* amorphous InGaZnO4 (cooled at 270 K/ps), Zn atom (bonded to 5 O; 3.85 Å from the defect) at an O vacancy holding one H (charge +1; as H on metal; the missing O was bonded to 2 In and 1 Zn; nearest metals Zn at 1.9 Å, In at 2.1 Å, In at 2.3 Å, Ga at 3.2 Å and Ga at 3.3 Å): r2SCAN meta-GGA (remark: such values missed their lab check; a learned potential made the glass) nuclear quadrupole coupling constant C_Q of ⁶⁷Zn 33.3 MHz, electric field gradient asymmetry parameter 0.27
* amorphous indium zinc oxide with an atomic In:Zn ratio of 1:5, Zn atom (bonded to 4 O; 3.35 Å from the defect) at an O vacancy (charge 0; the missing O was bonded to 1 In and 3 Zn; nearest metals Zn at 1.6 Å, Zn at 1.7 Å, In at 2.2 Å, Zn at 2.6 Å and Zn at 3.1 Å): r2SCAN meta-GGA (remark: such values missed their lab check; a learned potential made the glass) nuclear quadrupole coupling constant C_Q of ⁶⁷Zn 24.3 MHz, electric field gradient asymmetry parameter 0.85
* a-InGaZnO (In:Ga:Zn = 2:1:1), Zn atom (bonded to 5 O at 2.01 to 2.34 Å), defect-free, quenched sample 4: HSE06 on r²SCAN geometries (remark: such values missed their lab check; a learned potential made the glass) nuclear quadrupole coupling constant C_Q of ⁶⁷Zn 5.1 MHz
* amorphous indium zinc oxide with an atomic In:Zn ratio of 1:3, Zn atom (bonded to 4 O; 2.67 Å from the defect) at interstitial H (charge -1; as a hydroxyl; nearest metals Zn at 2.3 Å, Zn at 2.3 Å, Zn at 2.4 Å, Zn at 2.5 Å and Zn at 2.7 Å): HSE06 on r²SCAN geometries (remark: such values missed their lab check; a learned potential made the glass; it may ionize in a larger cell; metals trap two of the electrons, and in HSE06 such forms are almost never as stable as charge +1; includes a lasting rearrangement of the glass) nuclear quadrupole coupling constant C_Q of ⁶⁷Zn 21.8 MHz